First-principles data

- free-standing (100) slab of antipolar orthorhombic (Pbca) HfO2 with 12 cation layers, hkl relative to a 10.0 Å × 5.2 Å × 5.0 Å cell, unpassivated: r2SCAN on r2SCAN+rVV10 geometries (remark: not checked against measurements) specific surface energy (mean of both faces) 2.11 J m⁻², relative energy with the bulk monoclinic (P21/c) phase set to zero 333.0 meV per cation, total energy of the corresponding bulk phase relative to the bulk m-phase (P21/c) 44.1 meV per cation, absolute value of the vacuum-level discontinuity across the film 0.00 eV
- substrate-free Hf0.5Zr0.5O2 film 4 cation layers thick, cut parallel to the (110) plane of the non-polar Pbcn crystal, Miller indices referred to a 5.0 × 5.7 × 5.2 Å cell, alternating Hf and Zr planes, clean surface: PBEsol on r2SCAN+rVV10 geometries (remark: not checked against measurements) specific surface energy (mean of both faces) 1.41 J m⁻², relative energy with the bulk monoclinic (P21/c) phase set to zero 578.2 meV per cation, total energy of the corresponding bulk phase relative to the bulk m-phase (P21/c) 146.6 meV per cation, absolute value of the vacuum-level discontinuity across the film 0.00 eV
- free-standing (001) slab of polar orthorhombic (Pca21) ZrO2 with 4 cation layers, polar axis ∥ c, H2O adsorbed on both sides (2 per side per 27 Å² cell), the positive side losing 1 H⁺ per cell to the negative side: PBEsol on r2SCAN+rVV10 geometries (remark: not checked against measurements) specific surface energy (mean of both faces, relative to the crystal and free H2O at 0 K) -0.29 J m⁻², energy with respect to the bulk monoclinic (P21/c) phase and isolated H2O at 0 K -67.3 meV per cation, total energy of the corresponding bulk phase relative to the bulk m-phase (P21/c) 52.3 meV per cation